Computed values

r2SCAN predicts that a neutral H interstitial in La6RhSn2 [No. 157] (27-atom cell, μi = μi(pure element)) has an E_f of -1.03 eV.

TPSS gives a Mn-for-Li substitution (12-fold site) in Li8PtO6 [No. 148] (12.5% Mn doping) a calculated largest energy gap near the Fermi level of 1.582 eV and a calculated E_LUMO − E_HOMO of 1.582 eV.

PBEsol gives MgCd2SSe2 [Immm] (remark: without LO-TO splitting) a highest-frequency Γ mode without LO–TO splitting of 225 cm⁻¹.

HSE06 predicts that the (110) facet of Sn2Zr3Se8 [No. 12] (20.0 Å slab) has an electron affinity of 4.30 eV.

MEAM (force field) gives the (100) surface of Mn8Co [I4/mmm] (11.0 Å film) a surface energy per unit area of 1.58 J m-2.

PET-OMat-S (machine-learned potential) gives La6SbTe3S2 [No. 12] a formation enthalpy of -1.72 eV per atom.

HISS gives an Ag-for-Pb substitution in a sheet of plumbous iodide (PbI2) (site fraction 1/12) (remark: doubtful: differences from other cells or methods may come from unequal k-meshes, smearings or other settings) a calculated largest energy gap near the Fermi level of 2.894 eV and a calculated E_LUMO − E_HOMO of 0.423 eV.

rVV10 gives a neutral C vacancy (next to 2 C) in C3Se2Cl4 [No. 11] (cell size N_atoms = 36) a calculated E_LUMO − E_HOMO of 0.297 eV.